DFT results

r²SCANh run on MgGeAs2 (I-42d) finished: theoretical band gap = 1.72 eV